Computed values

crystal	case	functional	remark	vacuum-referenced Mo 3d5/2 binding-energy shift from Mo bonded to 6 C in gas-phase molybdenum hexacarbonyl (using the adsorbate-free surface's work function) [eV]
bare C54-TiSi2(001)	Mo atom (in C6MoO5; bonded to 6 C) of reacted Mo(CO)6 (split into C6MoO5 (on Si and Ti) and O (on Si and Ti)), coverage 0.64 per nm²	PBEsol ΔSCF on r²SCAN+rVV10 geometries	not checked against measurements; the thin slab distorts; the surface is metastable, as it has a lower form; other products may be lower; less sure for a transition metal in a compound	-2.77